First-principles data

r²SCAN on HSE06 geometries predicts that Ir on Si's site in α-quartz SiO2 (P3221) (charge -3, spin 1, about C1 symmetry, nucleus: O with 1 Si at 1.56 Å and 1 Ir at 2.00 Å, 2.0 Å from the atom with the most spin) (remark: the ground state is unsure; in a test radical the isotropic part was over 25% off the all-electron value) has an isotropic hyperfine interaction with the oxygen-17 nucleus of -2.83 MHz and an anisotropic ¹⁷O hyperfine coupling constant b (A∥ = a + 2b) of -5.04 MHz.

DFT-HSE06 gives Al_Hf in monoclinic hafnium dioxide (charge +1, spin 1, about C1 symmetry, nucleus: O with 3 Hf at 2.05 to 2.15 Å, 4.65 Å from the atom with the most spin) (remark: a lower, rearranged state exists) an isotropic hyperfine interaction with the oxygen-17 nucleus of -6.61 MHz, an anisotropic ¹⁷O hyperfine coupling constant b (A∥ = a + 2b) of -7.37 MHz, a ∫(ρ↑ − ρ↓) dV over the atom's Voronoi cell of 0.085 electrons, a s-orbital spin population in the atom's PAW sphere of 0.002 electrons and a net p-electron spin within the atom's projector augmented-wave sphere of 0.076 electrons.